DFT results

According to GFN1-xTB (tight binding), InAl2P3 in #31 has a volume of 23 Å³ per atom.
According to hybrid DFT (HSE06), ScAgCuZn in #216 has a computed band gap of 0.0 eV.
According to HSE03, MgYAlSn2 in #156 (on the lattice of MgYAlGe2) has a lowest optical phonon at the zone centre (negative if imaginary) of 103.5 cm⁻¹.
At the DFT (r2SCAN) level, K2BiF6 in #164 shows a density of 4.526 g/cm³, a mean distance to the nearest neighbour of 2.269 Å, a lattice constant a of 6.110 Å, a lattice constant c of 4.552 Å and a mean distance from K to its 12 nearest neighbours of 2.952 Å.
At the hybrid DFT (HSE06) level, ZnGeO3 in #38 (+2% uniaxial strain along [010]) shows a computed smallest direct gap of 3.300 eV.
According to optPBE-vdW, VZn in #11 has a volume of 14 Å³ per atom.
At the DFT (PBEsol) level, SrAuSi in #194 shows a lowest optical phonon at the zone centre (negative if imaginary) of 53.47 cm⁻¹, a resistivity from phonons at 300 K (in the basal plane) of 21.31 μΩ cm, a resistivity from phonons at 300 K (along c) of 196.5 μΩ cm, an electron-phonon coupling constant λ of 0.509 and an electrons' mean free path at 300 K of 4.849 nm.
According to hybrid DFT (HSE06), In2SnBi2 in #12 (+0.5% biaxial strain in the (100) plane) (remark: doubtful) has a density of states within about 0.2 eV of the Fermi level of 0.387 states/eV per atom.
According to hybrid DFT (HSE06), ordered Sr0.25Ca0.75Ge in #8 has a density of states within about 0.2 eV of the Fermi level of 0.310 states/eV per atom.
According to PET-OMat-S (machine-learned potential), BaZnCu2P2 in P-3m1 has a volume of 18 Å³ per atom.
At the DFT (PBEsol) level, ZrTi3Fe2Al6 in R3m shows a volume of 15 Å³ per atom.
According to PBEsol+DMFT, Mn2FeB2 in #65 has a largest lasting moment of a d shell in the paramagnet of 1.798 μB and a largest instantaneous moment of a d shell of 2.346 μB.
According to AK13, Al4N3P in #215 (at 12 GPa) has a computed smallest direct gap of 0.336 eV.
At the DSH level, ordered Mg0.5Zn0.5S in #26 shows a computed smallest direct gap of 4.618 eV.
According to r²SCAN+D4, MgK2ZnH5F in #107 has a hole mass (harmonic mean over directions) of 0.530 m_e and a highest zone-centre vibration of the computed cell of 1426 cm⁻¹.
At the DFT (PBEsol) level, CaMn2Sb2 in #11 shows a lowest optical phonon at the zone centre (negative if imaginary) of 71.52 cm⁻¹.